First-principles data

r²SCAN+rVV10 gives Na₂Y₂NpS₆ (space group C2/m) a V/N of 24.4 Å³ per atom. r2SCAN gives Mg₂Pd₆B (space group P4/mmm) a ρ × λ (worst axis) of 20.5 ×10⁻¹⁶ Ω m². r²SCAN+SOC gives TiGeSe₆ (space group C2/m) a spin-orbit-induced spin splitting in the valence band of 0.00 meV, a valence-band spin-splitting strength α_v of 0.00 eV Å, a conduction-electron spin splitting of 0.00 meV and a coefficient α of the linear-in-k spin splitting in the conduction band of 0.00 eV Å. r2SCAN gives Cr₂Fe₃Ge₂ (space group R3m) a DOS at the Fermi level of 0.32 per eV per atom.